Computed values

gaseous Si(NEt2)(OMe)3, name: (diethylamino)trimethoxysilane by binary-encounter-Bethe (BEB) theory on Hartree-Fock orbitals with an ωB97M-V threshold (remark: this method missed its lab check) -> total electron ionization (EI) cross-section maximum 27.5 Å²
gaseous WH2Cl, name: chlorodihydridotungsten by binary-encounter-Bethe (BEB) theory on G0W0 levels//ωB97X-D3(BJ) (remark: not checked against measurements) -> total electron ionization (EI) cross-section maximum 10.5 Å², electron energy E_max at peak ionization cross section 64 eV